Simulation summary

silver(I) chloride (AgCl) (space group P42/mnm, no. 136); HSE06 (remark: doubtful: it includes the strain energy of another functional's geometry); formation energy per atom: -0.59 eV per atom [experiment: AgCl (chlorargyrite, Fm-3m): formation enthalpy = -127.07 kJ/mol (298.15 K)]
ruthenium monoboride (RuB) (space group I41md, no. 109); WC (remark: doubtful: it includes the strain energy of another functional's geometry); formation energy per atom: -0.30 eV per atom
cobalt tantalum selenide CoTa2Se6 (space group C2/m, no. 12); r2SCAN+rVV10; formation energy per atom: -0.68 eV per atom
indium aluminum arsenide InAl5As6 (space group Pm, no. 6); PBEsol; formation energy per atom: -0.39 eV per atom
strontium rhodium oxide SrRh2O6 (space group P-31m, no. 162); r2SCAN+D3(BJ)-ATM (remark: doubtful: it includes the strain energy of another functional's geometry); formation energy per atom: -1.33 eV per atom
TaNbPd (space group P4/nmm); SCAN+rVV10 (remark: doubtful: it includes the strain energy of another functional's geometry); formation energy per atom: -0.28 eV per atom
ordered Li3Ta0.5Nb0.5O4 (space group P-1, no. 2); MACE-MPA-0 (machine-learned potential); formation energy per atom: -2.52 eV per atom
cadmium tin zinc oxide CdSnZnO3 (space group P21/m, no. 11); HSE06; formation energy per atom: -1.20 eV per atom